Simulation summary

crystal	symmetry	system	theory	remark	result
cleavage of the Co(CO)(NO)–CO bond in gas-phase Co(CO)2(NO)	-	-	ωB97M-V//ωB97X-D3(BJ)	not checked against measurements; unsure, as CCSD(T) disagrees; spin-contaminated	bond dissociation energy (BDE) at 0 K 1.21 eV
gaseous HfCl2(NH2)2	-	name: diamidodichlorohafnium	ωB97M-V//ωB97X-D3(BJ)	-	Hf 5d AO contribution to the excess-electron MO (optimized anion) 59 %; Hf 6s AO contribution to the excess-electron MO (optimized anion) 29 %; proportion of the additional electron's orbital in the relaxed negative ion not described by the free atoms' occupied shells 6 %; RMS radius of the excess-electron orbital in the relaxed anion 1.9 Å
amorphous InGaZnO4	-	Ga atom (bonded to 4 O; 2.82 Å from the defect) at an O vacancy (charge +2; the missing O was bonded to 1 In and 2 Zn; nearest metals In at 2.2 Å, Zn at 2.4 Å, Zn at 2.5 Å, Ga at 2.7 Å and Ga at 2.8 Å)	HSE06 on r²SCAN geometries	such values missed their lab check; a learned potential made the glass	quadrupole interaction constant C_Q of the ⁷¹Ga nucleus 17.5 MHz
water-only wet etch step on an oxidized Zr nitride surface (cluster Zr(OH)3-NHZr(OH)3, Zr-N bond hydrolyzed)	-	hydrolyzed in pure water, 3 more waters included explicitly	ωB97M-V/SMD//B3LYP-D4	this method missed its lab check; no saddle was found, so a constrained structure stands in for it; includes the metal's uptake of water; the metal may hold too few waters; forms with a further bridge, which can be much lower, were left out	ΔE_elec(TS, Zr–N cleavage) vs. separated reactants -136.4 kJ/mol
a free-standing (0001) film of 3 cation layers cut from wurtzite (P63mc) GaN	-	bare, faces named by its polarization as cut	r²SCAN+rVV10	not checked against measurements; the film left that phase as it relaxed, and what it became depends on the search	surface excess stress per side of the slab, parallel to the 3.19 Å cell axis (negative if compressive) -5.81 N/m; excess stress per surface transverse to the 3.19 Å cell edge (positive values tensile) -5.81 N/m; magnitude of the excess shear force per unit length per face along the 3.19 Å cell edge 0.01 N/m
CH3CH(CH3)NCHCHNC(CH2)CH3* on Al/Co-terminated CoAl(110)	-	-	r²SCAN+rVV10//rev-vdW-DF2	the same calculation in rev-vdW-DF2 missed its lab check on binding energies; the slab's lower magnetic state isn't used	harmonic ΔG_ads at 200 °C, 10 Pa -2.82 eV; harmonic ΔG_ads at 300 °C, 10 Pa -2.47 eV; harmonic ΔG_ads at 400 °C, 10 Pa -2.12 eV
zirconium nitride	Fm-3m, cubic	interstitial cobalt (Co_i) diffusion	r2SCAN meta-GGA	-	cobalt Bader net charge in the minimum-energy state 0.15 e; magnetic moment of Co in the lowest-energy state 0.0 μB; ΔV_rel (ground state) 14.1 Å3; shortest Co-N distance in the lowest-energy state 2.03 Å; shortest Co-Zr distance in the lowest-energy state 2.25 Å
silicon	-	rhenium in an interstitial position, charge 0, spin 1/2, about D2 symmetry, nucleus: Si with 4 Si at 2.35 to 2.36 Å, 4.5 Å from the atom with the most spin, mean of 4 alike, the higher in isotropic coupling's size of 2 such	DD-PBE0 on HSE06 geometries	sensitive to the k-mesh	spin density integrated over the atom's Voronoi cell 0.007 electrons